Calculated properties

[r2SCAN+rVV10] HF-exposed hydroxylated m-HfO₂(001) (starting surface 7.6 bridging OH/nm², HF uptake 5.7 per nm²), in-plane supercell area: 1.05 nm2 (remark: a rebuilt layer, which a real surface needn't reach): pre-modification mean Bader charge of surface Hf that becomes bonded to 1 added F = 2.70 e, Q_Bader (mean, after modification) of surface Hf bonded to 1 added F = 2.77 e, mean Hf–O back-bond length before modification, for back bonds that stay intact, surface Hf bonded to 1 of the added F = 2.129 Å, post-modification average Hf–O back-bond distance (unbroken bonds) at surface Hf sites with 1 added F = 2.160 Å
[r2SCAN meta-GGA] gallium-doped wurtzite Al₀.₆₇Sc₀.₃₃N (25% of cation sites), zero stress, one Al₂₀Sc₁₆Ga₁₂N₄₈ special quasirandom structure (SQS), single-domain (remark: not checked against measurements): piezoelectric constant e33 = 2.10 C m⁻², piezoelectric constant e31 = -0.64 C m⁻², piezoelectric constant e15 = -0.24 C m⁻², effective thin-film piezoelectric coefficient e31,f = -1.84 C m⁻²